Calculated properties

bimolecular gas-phase exchange WCl5 + GeH4 → WHCl4 + GeH3Cl by r2SCAN-D4//ωB97X-D3(BJ) (remark: not checked against measurements; strong spin-orbit coupling is left out) => reaction enthalpy ΔHr (298 K) 28.1 kJ/mol
gas-phase reaction Zn(C2H5)(OH) + H2O → Zn(OH)2 + C2H6 by CCSD(T)//ωB97X-D3(BJ) => reaction enthalpy ΔHr (298 K) -48.1 kJ/mol
gas-phase reaction Zr(OH)2Cl2 + H2O → Zr(OH)3Cl + HCl by PBE0-D3(BJ)//ωB97X-D3(BJ) (remark: the same calculation in ωB97M-V missed its lab check on transition metals' reaction enthalpies) => reaction enthalpy ΔHr (298 K) 34.8 kJ/mol
the gas-phase ligand exchange MoCp(CO)2(NO) + Al(CH3)3 → Mo(CH3)(CO)2(NO) + Al(CH3)2Cp by r2SCAN-D4//ωB97X-D3(BJ) (remark: not checked against measurements) => reaction enthalpy ΔHr (298 K) 217.3 kJ/mol
gas-phase protolysis Hf(N(CH3)2)4 + CH3CH(CH3)OH → Hf(CH3CH(CH3)O)(N(CH3)2)3 + HN(CH3)2 by PW6B95-D3(BJ)//ωB97X-D3(BJ) (remark: the same calculation in ωB97M-V missed its lab check on transition metals' reaction enthalpies) => reaction enthalpy ΔHr (298 K) -75.6 kJ/mol
the gas-phase protolysis Al(CH3)3 + CH3SH → Al(CH3S)(CH3)2 + CH4 by PW6B95-D3(BJ)//ωB97X-D3(BJ) => reaction enthalpy ΔHr (298 K) -117.2 kJ/mol
the gas-phase ligand exchange NbH3Cp2 + AlCl3 → NbH2Cp2Cl + AlHCl2 by PBE0-D3(BJ)//ωB97X-D3(BJ) (remark: not checked against measurements) => reaction enthalpy ΔHr (298 K) 66.3 kJ/mol
homogeneous gas reaction in which IrCl(CO)3 oxidatively adds SiH2Cl2 to afford Ir(SiH2Cl)Cl2(CO)3 by PBE0-D3(BJ)//ωB97X-D3(BJ) (remark: the same calculation in ωB97M-V missed its lab check on transition metals' reaction enthalpies) => reaction enthalpy ΔHr (298 K) 17.2 kJ/mol